We ran ωB97M-V//ωB97X-D3(BJ) on the gas-phase protolysis Hf(N(CH3)2)3Cp + N2H4 → Hf(N(CH3)2)3(NH2NH) + CpH and found that its Eckart tunneling factor at the highest transition state (100 °C) is 2.3, its Eckart tunneling factor at the highest transition state (200 °C) is 1.6, its Eckart tunneling factor at the highest transition state (300 °C) is 1.4 and its Eckart tunneling factor at the highest transition state (400 °C) is 1.3.
When the gas-phase reaction WOClI₃ + HI → WOI₄ + HCl is calculated with ωB97M-V//ωB97X-D3(BJ), the Eckart tunneling factor at the highest transition state (100 °C) is 1.1, the Eckart tunneling factor at the highest transition state (200 °C) is 1.1, the Eckart tunneling factor at the highest transition state (300 °C) is 1.1 and the Eckart tunneling factor at the highest transition state (400 °C) is 1.
When the gas-phase reaction Si(CH₃)₂(OCH₃)₂ + CH₃OH → Si(CH₃)(OCH₃)₃ + CH₄ is calculated with ωB97M-V//ωB97X-D3(BJ), the Eckart tunneling factor at the highest transition state (100 °C) is 2.2, the Eckart tunneling factor at the highest transition state (200 °C) is 1.6, the Eckart tunneling factor at the highest transition state (300 °C) is 1.4 and the Eckart tunneling factor at the highest transition state (400 °C) is 1.2.
We ran ωB97M-V//ωB97X-D3(BJ) (ωB97X-V for some structures) on the gas-phase oxidative addition Ru(cymene) + H2S → RuH(cymene)(SH) (cymene: p-cymene) and found that its Eckart tunneling factor at the highest transition state (100 °C, triplet path) is 1, its Eckart tunneling factor at the highest transition state (200 °C, triplet path) is 1, its Eckart tunneling factor at the highest transition state (300 °C, triplet path) is 1 and its Eckart tunneling factor at the highest transition state (400 °C, triplet path) is 1.